DFT-HSE06 gives an As DB (backed by 2 Ga + 1 In) near the Al2O3/In0.5Ga0.5As(110) interface (distance into In0.5Ga0.5As from interface 1: 0.6 Å (upper (110) face of In0.5Ga0.5As, Al2O3 overlayer)) (remark: one site in one model; the defect moves or rebonds away from this site; a charge may be bound only by the small cell; this method failed its lab check on Si and SiC) an E(0/-1) − EV, with EV of In0.5Ga0.5As of 0.00 eV, an E_CBM(In0.5Ga0.5As) − ε(0/-1) of 0.52 eV, an Et − Ev (0/-1), a-Al2O3 of 4.11 eV and a (0/-1) charge transition level below the CBM of amorphous Al2O3 of 1.33 eV.